Simulation summary

| Compound | System | Functional | Remark | Dopant scattering potential for holes (rms matrix element times cell volume, between states 0.78 Å⁻¹ apart and 0.29 eV from the band edge) [eV Å³] |
|---|---|---|---|---|
| Ge-doped GaAs (F-43m, 6.25% of As sites substituted, 1.4×10²¹ cm⁻³) | neutral dopants in a periodic supercell, undoped r2SCAN lattice parameters, without SOC | LAK on r2SCAN geometries | not checked against measurements | 110 |